[TASK] N vacancy near the interface of SiO₂ deposited on the polar faces of Al₀.₂₅Ga₀.₇₅N, Al₀.₂₅Ga₀.₇₅N (0001̄) N-face against SiO₂, interface 2, 3.2 Å into Al₀.₂₅Ga₀.₇₅N, site bonded to 2 Al + 2 Ga (remark: one site in one model; includes a wider rearrangement of the stack; not converged with the cell's size; the same calculation in HSE06 missed its lab check): Fermi level position above the Al₀.₂₅Ga₀.₇₅N VBM where the stable charge state changes between +2 and +1 = 0.85 eV, Fermi level position above the Al₀.₂₅Ga₀.₇₅N VBM where the stable charge state changes between +1 and 0 = 3.28 eV, Fermi level position above the Al₀.₂₅Ga₀.₇₅N VBM where the stable charge state changes between 0 and -1 = 3.26 eV
[TASK] a Si dangling bond (backed by three N) with As in place of the Si near the interface of Si3N4 on the polar faces of Al0.25Ga0.75N, 5.1 Å into the amorphous Si3N4 from interface 2, the N face, (000-1), of Al0.25Ga0.75N against Si3N4 (remark: one site in one model; the same calculation in HSE06 missed its lab check): Fermi level position above the Al₀.₂₅Ga₀.₇₅N VBM where the stable charge state changes between 0 and -1 = 2.58 eV, Fermi level position above the Al₀.₂₅Ga₀.₇₅N VBM where the stable charge state changes between -1 and -2 = 3.27 eV
[TASK] nitrogen on the oxygen site near the Al₂O₃/Al₀.₂₅Ga₀.₇₅N(0001) interface, 2.9 Å deep in a-Al₂O₃ on N-face Al₀.₂₅Ga₀.₇₅N (0001̄), interface 2, 3 Al neighbours (remark: one site in one model; includes a wider rearrangement of the stack; not converged with the cell's size; its depth differs with its charge; the same calculation in HSE06 missed its lab check): Fermi level position above the Al₀.₂₅Ga₀.₇₅N VBM where the stable charge state changes between +3 and +2 = 0.06 eV